Simulation summary

cobalt aluminide (space group Pm-3m), in tension along [221], other stresses relaxed
functional: RPBE
remark: not checked against measurements; in r2SCAN an instability sets in before the peak
engineering strain corresponding to the ideal tensile strength: 22.5 %

N2H4 adsorbed on the (0001) face of ruthenium after preadsorption of 1.9 C5H4CH3 groups per nm², 1.59 nm² cell
functional: rev-vdW-DF2
minimum bond length from adsorbed-species nitrogen to surface ruthenium: 2.19 Å
length of the longest N-H bond within the adsorbed species: 1.04 Å
N–N bond length in the adsorbate: 1.47 Å

adlayer of CoCp on Co/Si-terminated CoSi2(110), 1.62 nm² cell
functional: rev-vdW-DF2
surface work function at 0.6 adsorbates/nm²: 4.63 eV
Δq_Bader per adsorbate (mean, negative for electron gain) at 0.6 nm⁻²: -0.10 e
surface work function at 1.2 adsorbates/nm²: 4.37 eV
Δq_Bader per adsorbate (mean, negative for electron gain) at 1.2 nm⁻²: -0.15 e
surface work function at 1.9 adsorbates/nm²: 4.23 eV
Δq_Bader per adsorbate (mean, negative for electron gain) at 1.9 nm⁻²: -0.17 e

amorphous indium zinc oxide with an atomic In:Zn ratio of 5:1, O atom (bonded to 3 In at 2.06 to 2.17 Å), defect-free, quenched sample 4
functional: HSE06 on r2SCAN geometries
remark: such values missed their lab check; a learned potential made the glass
C_Q (e²qQ/h) of ¹⁷O: 4.50 MHz

SiO2 on Si(001) (model 3), Si atom (bonded to 1 H at 1.49 Å and 3 Si at 2.27 to 2.36 Å; bonded to the added H; 2.0 Å into the Si from the interface) at a Si vacancy with added H (charge +1; 3.1 Å into the Si from the interface) in a stack
functional: PBEsol ΔSCF on HSE06 geometries
remark: atoms' shifts narrowly missed their lab check; one small model of the interface; atoms move off their sites; the frozen core made Si's shifts 12% too large in test molecules
Si 2p core-level shift relative to the mean binding energy inside defect-free Si: 0.01 eV
initial-state contribution to the Si 2p core-level shift relative to the mean line position inside the defect-free Si: -0.19 eV
final-state relaxation part of the Si 2p chemical shift vs. the average line inside defect-free silicon: 0.20 eV

amorphous-phase GeO2, reaction Ge-O + HBr → Ge-Br + H-O of one molecule with one Ge-O bond, at one 1.74 Å bond picked for a low product, with the attacked Ge bonded to 4 O, and the leaving O to 2 Ge at an angle of 136° to the bond
functional: rev-vdW-DF2 on r2SCAN+rVV10 geometries
remark: the same calculation in r2SCAN+rVV10 missed its lab check on reaction energies; a learned potential made the glass; the attacked bond doesn't fully break
reaction energy relative to the gas-phase molecule and the pristine glass (negative = exothermic): -1.05 eV

GaAl3P4 (space group P-43m), Ni on Al's site, an ordered alloy
functional: DD-RSH-CAM
remark: this method missed its lab check on levels
FWHM at 300 K of the luminescence from electron capture by a centre of charge 0: 0.24 eV

Si(100)-(2×1), with one H on each dimer atom, etch step (*Si)2(*SiH)Si(NH2) + HCl(g) → (*Si)2SiCl(NH2) + *SiH2 (HCl breaking the Si-Si dimer bond), 1.18 nm² cell
functional: transition-state theory on rev-vdW-DF2//r2SCAN+rVV10
remark: r2SCAN+rVV10 missed its lab check on barriers; a higher saddle may lie on the way; a proton is already shared or passed in the adsorbed state
common logarithm of the rate coefficient in s⁻¹ for crossing the barrier from the adsorbed state at 25 °C: -6.5
common logarithm of the rate coefficient in s⁻¹ for crossing the barrier from the adsorbed state at 250 °C: 2.1
common logarithm of the rate coefficient in s⁻¹ for crossing the barrier from the adsorbed state at 600 °C: 6.8